First-principles data

LaBiAl2O6 (P-3m1, No. 164) / GW (G0W0@PBE) / calculated direct gap Eg,dir 3.702 eV
InGaAlN3 (Cm) / PET-MAD-S 1.6 (machine-learned potential) (remark: without LO-TO splitting) / top zone-centre optical mode 708 cm^-1
YAgSTe (Pmm2, No. 25), -2% biaxial strain in the (001) plane / PBEsol (remark: doubtful: the gap is so narrow that the bands may be inverted) / directionally averaged hole effective mass (harmonic mean) 0.697 m₀
VSiC2 (P63mc) / r2SCAN / average volume per atom 11.0 Å^3/atom
ordered Hf0.5Zr0.5O2 (P-4m2, No. 115) / PBEsol / a-axis lattice constant 3.573 angstrom / lattice parameter c 5.153 angstrom / ρ_calc 8.422 g/cm^3 / average nearest-neighbor distance 2.072 angstrom / shortest Zr nearest-neighbor distance 2.073 angstrom
Sb2Se3, 2D sheet, +1% biaxial strain in its plane / MS2 / calculated direct gap Eg,dir 0.951 eV
calcite-type CoCO3, +1.5% uniaxial strain along [0001] / PBE / magnetic moment per atom 0.00 Bohr magnetons per atom
cassiterite (SnO2) / HSEsol / calculated direct gap Eg,dir 2.228 eV; vs experiment: band gap 3.7 eV (n-type)
MoSSe (P-6m2, No. 187), at 1 GPa / GFN1-xTB (tight binding) (remark: doubtful: it relaxed to a cell whose proportions differ from the given one's by over 8%) / calculated direct gap Eg,dir 0.632 eV
Fe4ZnB4Si (Cmmm, No. 65), spins ferromagnetic / PW91 / N(E) within ~0.2 eV of EF 0.453 states/eV per atom / spin polarization around the Fermi energy 2.48 % / maximum local spin moment 1.217 Bohr magnetons
GaAlNSb (R3m) / r2SCAN+D3(BJ) / N(E) within ~0.2 eV of EF 0.374 states/eV per atom / mean Fermi velocity ⟨vF⟩ 5.691 10⁵ m/s
HfRhGe (P-62m) / PBEsol / formation energy per atom -0.93 eV/atom
TiSe2, sheet, +3% biaxial strain in its plane / GFN1-xTB (tight binding) / strain energy 9.154 meV per atom / mean in-plane 2D stress (positive = tensile) 1.034 N/m
PtCoB2 (I-4m2, No. 119), +1% biaxial strain in the (001) plane / LDA / N(E) within ~0.2 eV of EF 0.266 states/eV per atom
Ge5C3 (P3m1, No. 156) / GFN1-xTB (tight binding) (remark: doubtful: this method may have relaxed the cell to another structure than the given one) / N(E) within ~0.2 eV of EF 0.562 states/eV per atom
CdI2-type HfSe2 / optB88-vdW / bulk modulus B 39 GPa
AlCu (P-6m2), +2% uniaxial strain along [1-100], other dimensions held / r2SCAN / N(E) within ~0.2 eV of EF 0.229 states/eV per atom / mean Fermi velocity ⟨vF⟩ 8.720 10⁵ m/s
AgAuCuBi (P3m1), on the lattice of AgAuCuSn / AM05 / calculated E_gap 0.00 eV
ZnSnN2 (P-4m2, No. 115) / PET-OMat-S (machine-learned potential) / single-crystal elastic constant C44 94.27 GPa / νH 0.281 / longitudinal acoustic velocity (polycrystalline average) 5.950 km/s / aggregate shear-wave velocity VS 3.283 km/s / Debye temperature from elastic wave velocities 452.8 K
ZrSnSe4 (P-3m1, No. 164) / PBE+D3(BJ) / formation energy per atom -0.85 eV/atom
ordered In0.5Al0.5N (P4/mmm, No. 123) / r2SCAN / lowest zone-center optical phonon frequency (negative if imaginary) -146.0 cm^-1
Hg4SSeTe2 (P3m1) / MACE-MPA-0 (machine-learned potential) (remark: without LO-TO splitting) / top zone-centre optical mode 222 cm^-1
In3AlN3As (Pm, No. 6) / PBE / mean N-site bond distance (CN = 4) 2.171 angstrom
ordered Sc0.75In0.25N (I4/mmm, No. 139) / PET-OMat-S (machine-learned potential) / average volume per atom 11.9 Å^3/atom